First-principles data

Formula; Case; Functional; Remark; Binding energy offset of the hafnium 4f7/2 photoemission peak from the substrate's own peak [eV]
HfO₂(001) (monoclinic, clean surface); "surface Hf atom (bonded to 5 O and H, and to C of the adsorbate; 0.8 Å below the adsorbate-free surface's top heavy atom) beside intact adsorbed GaEt3, surface coverage 0.95 nm⁻²"; PBEsol ΔSCF on r2SCAN+rVV10 geometries; "its lab check passed, but had no case like this; the surface is metastable, as it has a lower form; less sure for a transition metal in a compound"; 0.02